Simulation summary

CuBeO2 [P42/mmc] / r2SCANh / calculated electronic band gap: 2.56 eV